We ran optB88-vdW//rev-vdW-DF2 on Ru(acac)3* → Ru(acac)2* + acac* on H-precovered Ru(0001) (5.0 H/nm²) (1.59 nm² cell, acac: acetylacetonate) (remark: the same calculation in rev-vdW-DF2 missed its lab check on clean surfaces' barriers; the search may have missed a lower arrangement of the layer; DFT didn't follow the whole path) and found that its energy barrier for the surface reaction from the adsorbed initial state is 0.19 eV.
When the reaction MoCp(CO)2(NO)* → MoCp(CO)(NO)* + CO* on Mo(111) is calculated with RPBE//rev-vdW-DF2 (remark: it probably has a faster way to split), the energy barrier for the surface reaction from the adsorbed initial state is 0.08 eV and the transition-state level on the energy profile, with the gas-phase reactant as zero is -2.57 eV.